DFT results

Ca$_{5}$Ir$_{3}$O$_{12}$ [P$\bar{6}$2m], point defect Co$_\text{Ir}$, site fraction 1/6 by r2SCAN (remark: doubtful: the cells may be in different spin or electronic states, so their differences needn't come from the stated change) => density of states within about 0.4 eV of the Fermi level 0.312 states/eV per atom
Pt2NiAgCu8 [P2/m], neutral Ni-on-Pt antisite, 24-atom cell by HSE06 => density of states within about 0.4 eV of the Fermi level 0.291 states/eV per atom